Calculated properties

Calculations on a free-standing ZrO2 slab (parent phase: polar orthorhombic Pca21, orientation: (010), cation layers: 6) (P ∥ c, 1 × (O → NH) per face, 27 Å² cell) with r2SCAN+rVV10 (remark: the same calculation in HSE06 missed its lab check; sensitive to the arrangement of H; the k-mesh can miss a band edge) yield an ionization energy from the bulk VBM averaged over both surfaces of 6.81 eV.
With LAK on r2SCAN geometries, we obtain for an O atom (neighbours Ga at 1.86 Å (which has 3 O), Ga at 1.90 Å (5 O), Ga at 1.90 Å (4 O); 2.12 Å from the defect) at an O vacancy (charge +1; the missing O was bonded to 3 Ga; nearest metals Ga at 1.6 Å, Ga at 1.8 Å, Ga at 2.4 Å, Ga at 3.6 Å and Ga at 3.7 Å) in amorphous multicomponent oxide with In, Ga and Zn cations in a mole ratio of 1:4:1 (remark: not checked against measurements; a learned potential made the glass; this form is never the stable one in HSE06) a Fermi contact coupling A_iso of ¹⁷O of -72.3 MHz, a smallest-magnitude principal value of the ¹⁷O hyperfine tensor of -61.3 MHz, an intermediate-magnitude ¹⁷O A-tensor principal component of -61.7 MHz and a ¹⁷O hyperfine coupling A_zz (largest-magnitude principal value) of -94.0 MHz.
Calculations on an O atom (bonded to 3 In and 1 Zn at 1.93 to 2.18 Å) in am-InGaZnO4 (melt-quench model no. 8, without defects) with r2SCAN (remark: such values missed their lab check; a learned potential made the glass) yield a ¹⁷O QCC (C_Q) of 1.49 MHz and an asymmetry parameter η of the electric field gradient tensor of 0.55.
Calculations on the gas-phase reaction Al(CH3CH(CH2)CH3)2I → Al(CH3CH(CH2)CH3)I + CH3CH(CH2)CH3 with CCSD(T)//PBE0-D3(BJ) (remark: not checked against measurements) yield a reaction enthalpy at 298 K of 325.9 kJ mol⁻¹.
With HSE06-D3(BJ)//r2SCAN+rVV10, we obtain for the reaction O-[C4H12NSi]* + AlMe3 → O-AlMe2* + [C4H12NSi]Me (AlMe3 = trimethylaluminium) at a full inhibitor layer of bis(dimethylamino)dimethylsilane (bound by SiMe2(NMe2)2 + H* → SiC4H12N* + C2H7N; 1.8 per nm²) on amorphous Al2O3 surface with an OH density of 7.2 nm⁻² (1.11 nm² periodic slab model) (remark: not checked against measurements; from a constrained structure, not a true saddle; one patch of a glass that a learned potential made; the slab has a lower form) an E_TS − E(separated reactants) of 0.34 eV and an E_TS − E_IS, with the adsorbed state as initial state (IS) of 2.03 eV.
Calculations on an O atom (bonded to 2 In and 1 Ga; 3.69 Å from the defect) at an O vacancy (charge +2; the missing O was bonded to 1 In and 2 Ga; nearest metals Ga at 2.3 Å, Ga at 2.3 Å, Ga at 2.6 Å, Ga at 2.8 Å and In at 3.1 Å) in amorphous In-Ga oxide (In:Ga = 1:1) with LAK on r2SCAN geometries (remark: such values missed their lab check; a learned potential made the glass) yield a ¹⁷O QCC (C_Q) of 4.03 MHz.
With HSE06, we obtain for tetragonal Hf0.5Zr0.5O2 (P42/nmc) whose cation sites are 12.5% Y and 6.25% Ti and whose O sites are 3.12% vacant for charge compensation (zero stress, one Hf13Zr13Y4Ti2O62 special quasirandom structure (SQS)) (remark: not checked against measurements; the tetragonal cell is distorted, and is tetragonal only on average) a mean electronic dielectric constant of 4.46.
With LAK on r2SCAN geometries, we obtain for an O atom (bonded to 3 Ga at 1.85 to 1.94 Å) (the higher in coupling of 2 such) in am-Ga2O3 (melt-quench model no. 1, without defects) (remark: such values missed their lab check; a learned potential made the glass) a ¹⁷O QCC (C_Q) of 4.22 MHz.
With RPBE on rescaled rev-vdW-DF2 geometries, we obtain for Zn in place of one Mo atom in the top plane of the Mo(110) surface (remark: the same calculation in rev-vdW-DF2 missed its lab check on pure metals) a formation energy of substitutional Zn on the Mo site (referenced to the elemental solids) of -0.50 eV and an energy change on moving the impurity to this site from an equivalent site 4.4 Å below the surface of -1.03 eV.
Calculations on wurtzite Al0.67Sc0.33N co-doped with Zn (8.33% of cation sites) and Ti (8.33% of cation sites) (unstressed single-domain crystal, disorder represented by a single Al24Sc16Ti4Zn4N48 quasirandom cell) with PBEsol (remark: not checked against measurements) yield a piezoelectric stress coefficient e31 of -0.77 C/m2, a piezoelectric stress coefficient e15 of -0.19 C/m2 and a clamped-film piezoelectric coefficient e31,f of -4.35 C/m2.
With r2SCAN+rVV10, we obtain for one H2 molecule in amorphous SiC:H dielectric whose H atomic fraction is 42% (represented by Si40C44H60) (most stable site in a single supercell, center 2.3 Å from the nearest unperturbed host atom, shortest guest–host distance d(H–H) = 2.07 Å, static) (remark: the glass is a bond-switching model) a harmonic vibrational frequency of the guest's highest mode with the glass atoms frozen of 4320 cm⁻¹, a 2nd highest harmonic normal-mode frequency of the gas species with the glass network fixed of 410 cm⁻¹, a 3rd highest harmonic frequency of the guest (host atoms fixed) of 280 cm⁻¹, a 4th highest harmonic frequency of the guest (host atoms fixed) of 230 cm⁻¹ and a 5th highest harmonic frequency of the guest (host atoms fixed) of 170 cm⁻¹.
Calculations on cyclic CCHCHCHCH adsorbed on Si-terminated Mo3Si(110) with rev-vdW-DF2 (remark: this method missed its lab check) yield an E_f (vs. CH4(g), H2(g)) of 5.27 eV.
With r2SCAN+rVV10, we obtain for wurtzite AlN co-doped with Mg on 4.17% of cation sites and O on 4.17% of anion sites (0 GPa, one Al46Mg2N46O2 quasirandom supercell, spatially uniform +P to −P switching through P6_3/mmc) a ferroelectric polarization P_s along c, half of the total reversal 2P_s of 131.6 μC/cm2, a mean distance moved by the anions relative to the cations of 1.171 angstrom and an effective charge per anion over the polarization reversal path of -2.93 e.
Calculations on substitutional Ru on the C site in 4H-SiC (2a site, 4-fold coordinated by Si, average neighbour distance 1.89 Å, with elemental reservoirs) with rev-vdW-DF2 with HSE06 band edges (remark: not converged with the cell's size; not checked against measurements) yield a formation energy with the Fermi level at midgap of 5.12 eV and a stable charge state q at midgap E_F of 0.00 e.
Calculations on As on Ga's site at the inversion domain boundary of the type IDB* on (10-10) in GaN [P63mc] (charge 0) with r2SCAN yield a net atomic charge of As from Bader analysis, site nearest the fault plane of 1.32 e, a d_NN(As), site closest to fault plane of 1.912 angstrom, a QTAIM charge of As at a site remote from the fault of 1.34 e, a shortest interatomic distance to As at a site far from the fault of 1.935 angstrom and a relaxation volume Ω_rel in the bulk-like region distant from the fault of 6.0 Å^3.
Calculations on gaseous n-C4F9 (name: nonafluorobutyl radical) with PBE0-D3(BJ)//ωB97X-D3(BJ) (remark: this method's mean absolute error is over its lab check's limit) yield an adiabatic electron affinity EA_ad of 1.83 eV.